Computed values

Within ωB97M-V/SMD//B3LYP-D4, Si–N bond cleavage in Si(OH)3-NHCH3 (a cluster model of SiCN) by OH⁻ in aqueous solution (associative attack at 1 molar etchant, with 3 more water molecules included explicitly) (remark: this method missed its lab check) is found to have a G_rel of the reactant complex (RC) at 25 °C, with the infinitely separated reactants set to zero of -4.3 kJ mol⁻¹, an activation free energy ΔG‡ from the isolated reactants to TS1 at 25 °C (H transfer with formation of the Si-O bond) of 43.0 kJ mol⁻¹, a relative Gibbs energy of intermediate 1 (adduct, 25 °C, separated reactants = 0) of 22.8 kJ mol⁻¹, a G_rel of the 2nd TS (H transfer, 25 °C, reference: reactants at infinite separation) of 29.7 kJ mol⁻¹, a Gibbs free energy of the second intermediate (adduct) relative to the separated reactants at 25 °C of 2.4 kJ mol⁻¹ and a G_rel of the 3rd intermediate (adduct, T = 25 °C, zero at isolated reactants) of -15.5 kJ mol⁻¹. P42/nmc tetragonal HfO2 containing 6.25% cerium on the metal sites (ε_xx = ε_yy = +3% referred to the polar phase's (111) plane, this phase's own lowest-energy orientation, one SQS realization, Hf30Ce2O64) was studied in r²SCAN+rVV10 (remark: not checked against measurements; the tetragonal cell is distorted, and is tetragonal only on average), where its minimum pseudocubic lattice parameter equals 5.101 Å, its intermediate axis length of the pseudocubic unit cell equals 5.139 Å and its longest pseudocubic lattice parameter equals 5.244 Å.